Calculated properties

compound  symmetry  system  functional  result
MgInAlO4  Imma  -1.5% biaxial strain in the (001) plane  r²SCAN  hole effective mass (harmonic mean over directions) 1.488 m₀; strain-induced change in total energy 3.766 meV/atom; avg. in-plane stress (+ = tension) -3.527 GPa
Sr3SnSe  P3m1  on the lattice of Sr3GeSe  r²SCAN  calculated bandgap 0.78 eV